DFT results

titanium digermanide [Fddd], slip by 1/2[1-10] on (001), between atomic planes 2.19 Å apart, axes b < a < c / PBEsol on r²SCAN geometries (remark: not checked against measurements) / unstable stacking fault energy (relaxed only along the normal): 1210 mJ/m²
lead selenide [Fm3̄m], slip by 1/2[1-10] on (110) / HSE06 on r²SCAN geometries (remark: not checked against measurements; the crystal is soft or unstable, so it depends on the cell's height) / unstable stacking fault energy (relaxed only along the normal): 315 mJ/m²
ZnO [P63mc], slip by 1/3[1-100] on (0001), in the glide set, under 3% compressive strain along the plane's normal, counting the work against that constant stress / r²SCAN (remark: not checked against measurements) / unstable stacking fault energy (relaxed only along the normal): 1193 mJ/m² / fraction of the slip at the energy's maximum (relaxed only along the normal): 0.5 / greatest restoring stress (relaxed only along the normal): 20.78 GPa / fault energy after the whole slip (relaxed only along the normal): 87.8 mJ/m²
silicon carbide [P6₃mc], slip by 1/3[2-1-10] on (0001), 4H polytype, in the shuffle set, with 2×10²⁰ free electrons per cm³ / r²SCAN (remark: not checked against measurements) / unstable stacking fault energy (relaxed only along the normal): 4198 mJ/m² / fraction of the slip at the energy's maximum (relaxed only along the normal): 0.5 / greatest restoring stress (relaxed only along the normal): 43.77 GPa
osmium [P6₃/mmc], slip by 1/3[-12-10] on (10-10), under 3% compressive strain along the plane's normal, counting the work against that constant stress / r²SCAN (remark: not checked against measurements) / unstable stacking fault energy (also relaxed sideways): 1964 mJ/m² / fraction of the slip at the energy's maximum (also relaxed sideways): 0.34
lead [Fm3̄m], slip by 1/2[1-10] on (111) / PBEsol on r²SCAN geometries (remark: not checked against measurements) / unstable stacking fault energy (also relaxed sideways): 52.3 mJ/m²
C [Fd-3m], slip by 1/6[11-2] on (111), in the glide set, under 2% compressive biaxial strain in the plane / PBEsol on r²SCAN geometries (remark: not checked against measurements) / unstable stacking fault energy (relaxed only along the normal): 6223 mJ/m² / fault energy after the whole slip (relaxed only along the normal): 133 mJ/m²
cadmium telluride [F4̄3m], slip by 1/2[1-10] on (110) / HSE06 on r²SCAN geometries (remark: not checked against measurements) / unstable stacking fault energy (relaxed only along the normal): 589 mJ/m²
nickel monoaluminide [Pm3̄m], slip by 1/2[1-11] on (110), under 3% tensile strain along the plane's normal, counting the work against that constant stress / LDA on r²SCAN geometries (remark: not checked against measurements; the energy rises all the way to the end) / unstable stacking fault energy (also relaxed sideways): 706 mJ/m²
cobalt aluminide [Pm3̄m], slip by 1/2[1-11] on (110), under 3% tensile strain along the plane's normal, counting the work against that constant stress / RPBE on r²SCAN geometries (remark: not checked against measurements) / unstable stacking fault energy (relaxed only along the normal): 1014 mJ/m² / fault energy after the whole slip (relaxed only along the normal): 952 mJ/m²
PbTe [Fm-3m], slip by 1/2[1-10] on (111) / LDA on r²SCAN geometries (remark: not checked against measurements; the crystal is soft or unstable, so it depends on the cell's height) / unstable stacking fault energy (relaxed only along the normal): 617 mJ/m²
zinc sulfide [P6₃mc], slip by 1/3[2-1-10] on (0001), in the shuffle set / PBEsol on r²SCAN geometries (remark: not checked against measurements) / unstable stacking fault energy (also relaxed sideways): 809 mJ/m²
beryllium selenide [F4̄3m], slip by 1/2[1-10] on (111), in the glide set / LDA on r²SCAN geometries (remark: not checked against measurements) / unstable stacking fault energy (also relaxed sideways): 1115 mJ/m²
calcium fluoride [Fm3̄m], slip by 1/2[1-10] on (111), between atomic planes 1.57 Å apart / r²SCAN (remark: not checked against measurements) / unstable stacking fault energy (relaxed only along the normal): 978 mJ/m² / fraction of the slip at the energy's maximum (relaxed only along the normal): 0.5 / greatest restoring stress (relaxed only along the normal): 12.19 GPa
aluminum arsenide [F4̄3m], slip by 1/6[11-2] on (111), in the glide set, under 2% compressive biaxial strain in the plane / LDA on r²SCAN geometries (remark: not checked against measurements) / unstable stacking fault energy (relaxed only along the normal): 1429 mJ/m² / fault energy after the whole slip (relaxed only along the normal): 9.2 mJ/m²
beryllium oxide [P6₃mc], slip by 1/3[-12-10] on (10-10), between atomic planes 0.78 Å apart, between its closer planes / PBEsol on r²SCAN geometries (remark: not checked against measurements) / unstable stacking fault energy (relaxed only along the normal): 2909 mJ/m²